DFT results

a single W adatom on two layers of pseudomorphic Ru on Pt(111) / r2SCAN+rVV10 (remark: the program warned about an electronic state; the added element's arrangement is assumed) / distance to the closest Ru atom at the energetically most favorable site 2.35 Å / zad − z_top(clean) at the lowest-energy site 1.58 Å / net Bader charge at the lowest-energy adsorption site 0.47 e / Hirshfeld spin moment (absolute value) of the adsorbed atom at its global-minimum adsorption site 0.00 μ_B